Formula & Symmetry & Case & Functional & Density of states within about 0.4 eV of the Fermi level [states/eV per atom] & Spin polarisation near the Fermi level [%] & Net spin moment of the cell [μB] & Largest spin moment on one atom [μB] \\
\hline
CrMn3S6 & R-3 & Zn substituting for Mn (site 2 of 2), 1 in 9 & r²SCAN & 0.344 & 94.11 & 22 & 4.153 \\